Computed values

| Crystal | Space group | Functional | Result |
|---|---|---|---|
| Ti₆BP₂ | P-62m | MACE-MPA-0 (machine-learned potential) | shear modulus (Hill average) 95.03 GPa; Young's modulus (Hill average) 239.2 GPa; elastic constant C11 273.4 GPa; elastic constant C12 117.5 GPa; elastic constant C13 104.0 GPa; elastic constant C33 286.9 GPa |
| BeCdGeSO₃ | P1 | PBEsol | volume 14.1 Å³ per atom |